Relaxed structures from a DFT study of the gas-phase protolysis SiF(OCH3)3 + HF → SiF2(OCH3)2 + CH3OH

They can include metastable forms and fragments. Learned potentials proposed many of the starting structures.

The reactants' complex (3 C, 2 F, 10 H, 3 O and 1 Si atoms, singlet), relaxed in ωB97X-D3(BJ):
19
pbc="F F F"
C -1.338 -1.851 1.11
H -1.23 -2.606 0.315
H -2.328 -1.376 1.037
H -1.237 -2.339 2.089
O -0.308 -0.862 1.005
Si -0.09 0.028 -0.351
F 0.232 -0.99 -1.542
O 1.142 1.043 -0.16
C 2.511 0.667 -0.013
H 2.805 -0.06 -0.788
H 2.686 0.233 0.983
H 3.123 1.573 -0.125
O -1.461 0.813 -0.672
C -1.636 1.673 -1.792
H -2.665 2.061 -1.767
H -1.484 1.126 -2.737
H -0.933 2.52 -1.748
F 1.44 -0.836 2.918
H 0.771 -0.817 2.24
